Calculated properties

At the HSE06 hybrid DFT level, N on O's site next to a vacancy of Y in cubic Y2O3 in Ia-3 (charge +1, spin 1/2, on the Y site with 6 O at a mean 2.28 Å, about C1 symmetry, nucleus: O with 4 Y at 2.27 to 2.33 Å, 3.84 Å from the atom with the most spin, mean of 2 alike) shows a ¹⁷O HFC principal value Aii (lowest in magnitude) of -0.64 MHz, an oxygen-17 hyperfine interaction tensor eigenvalue with the middle absolute value of -0.68 MHz, a ¹⁷O A-tensor eigenvalue of largest magnitude of -3.85 MHz and a core-polarisation term of the isotropic ¹⁷O HFCC of 0.73 MHz.